Calculated properties

The band of the umbrella of CH3 bonded to N (mixed with the antisymmetric deformation of CH3 bonded to N; 2 modes per cell) at the reacting site after the step SiMe3(NMe2) → SiMe3* + NMe2* on bare α-quartz SiO2(0001), closed by siloxane bridges (cell area 1.4 nm²) was studied in r²SCAN+rVV10 (remark: the product may have lower forms), where its share of the named motion in the band equals 72 %.